Q: What does r2SCAN+rVV10 give for the reaction Si-H* + MoOCl4 → Si-Cl* + MoHOCl3 on Si(110), with one H on each top Si atom (1.25 nm² cell)?
A: The r(Si–Cl) for the bond formed, product structure is 2.09 Å.